First-principles data

| compound | symmetry | system | functional | remark | average electron effective mass [m₀] |
|---|---|---|---|---|---|
| SnWO5 | No. 31 | uniaxially strained by +1.6% along [001] | DFT-PBE | - | 0.70 |
| LaHfNO2 | No. 51 | - | DFT-r2SCAN | - | 0.56 |
| InGa5P6 | Cm | - | DFT-PBEsol | - | 0.12 |
| ZnV2O6 | No. 5 | - | DFT-PBEsol | - | 3.35 |
| GeTi3O8 | No. 149 | - | DFT-r2SCAN | doubtful: the cells may differ in a second way, such as a distortion that only some of them made, so their differences needn't come from the stated change | 1.63 |
| Pb2ScTaO6 | No. 123 | at 8 GPa | GLLB-SC | doubtful | 0.57 |
| In4AlGa3P6As2 | No. 6 | under biaxial strain of -2.4% in the (001) plane, other dimensions fixed | DFT-PBE | doubtful: the gap is so narrow that the bands may be inverted | 0.06 |
| InGaSTe | No. 6 | (001)-plane biaxial strain: +0.8% | DFT-PBE | doubtful: the k-points may have missed a band edge, or a crossing of bands | 0.37 |